DFT results

According to r²SCAN+rVV10, Cs2HgS2 in No. 55 has a number of 5p electrons per cesium atom in filled states of 6.0, a centre of gravity of the occupied Cs 5p states with respect to the top of the valence band of -7.84 eV, a number of 5d electrons per mercury atom in filled states of 9.9, a centre of gravity of the occupied Hg 5d states with respect to the top of the valence band of -6.57 eV, a number of 3p electrons per sulfur atom in filled states of 5.2 and a centre of gravity of the occupied S 3p states with respect to the top of the valence band of -1.05 eV.

According to r2SCAN, Hf4GaGe7 in No. 119 has a number of 5d electrons per hafnium atom in filled states of 3.3, an occupied Hf 5d band center relative to the Fermi level of -2.99 eV, a number of 4s electrons per gallium atom in filled states of 1.1, an occupied Ga 4s band center relative to the Fermi level of -6.69 eV, a number of 4p electrons per gallium atom in filled states of 2.1 and an occupied Ga 4p band center relative to the Fermi level of -4.06 eV.

At the r2SCAN level, LaYCu4 in Immm shows a number of 3d electrons per copper atom in filled states of 9.7 and an occupied Cu 3d band center relative to the Fermi level of -3.23 eV.

According to r2SCAN, Cu4TeSeS2 in I-4 has a number of 4p electrons per selenium atom in filled states of 4.8, an occupied Se 4p band center relative to the Fermi level of -3.13 eV, a number of 3p electrons per sulfur atom in filled states of 4.9 and an occupied S 3p band center relative to the Fermi level of -3.71 eV.

According to r2SCAN, Sc2ZrAl6 in No. 191 has a number of 3d electrons per scandium atom in filled states of 2.0, an occupied Sc 3d band center relative to the Fermi level of -1.87 eV, a number of 4d electrons per zirconium atom in filled states of 3.3, an occupied Zr 4d band center relative to the Fermi level of -2.25 eV, a number of 3p electrons per aluminum atom in filled states of 2.3 and an occupied Al 3p band center relative to the Fermi level of -3.40 eV.

At the r2SCAN level, TbMn2Si2 in I4/mmm shows a number of 5d electrons per terbium atom in filled states of 2.4, an occupied Tb 5d band center relative to the Fermi level of -2.64 eV, a number of 3d electrons per manganese atom in filled states of 5.7, an occupied Mn 3d band center relative to the Fermi level of -2.65 eV, a number of 3p electrons per silicon atom in filled states of 3.2 and an occupied Si 3p band center relative to the Fermi level of -3.27 eV.

According to r2SCAN, full-Heusler YPd2Sb has a number of 4d electrons per yttrium atom in filled states of 2.1, an occupied Y 4d band center relative to the Fermi level of -3.19 eV, a number of 4d electrons per palladium atom in filled states of 9.4, an occupied Pd 4d band center relative to the Fermi level of -3.28 eV, a number of 5s electrons per antimony atom in filled states of 1.5 and an occupied Sb 5s band center relative to the Fermi level of -10.21 eV.

At the r2SCAN level, Sr2Ag3InSn4 in P-4m2 shows a number of 5s electrons per tin atom in filled states of 1.5, an occupied Sn 5s band center relative to the Fermi level of -7.39 eV, a number of 5p electrons per tin atom in filled states of 3.2 and an occupied Sn 5p band center relative to the Fermi level of -2.63 eV.